Q: What does DFT-HSE06 give for oxygen replacing phosphorus (OP) in InAl3P4 (P-43m, no. 215) (atomically ordered alloy)?
A: The d_min(O–Al), q = +1 is 1.85 Å, the O displacement from the ideal lattice site, charge state +1 is 0.56 Å, the d_min(O–Al), q = -1 is 1.76 Å and the O displacement from the ideal lattice site, charge state -1 is 1.02 Å.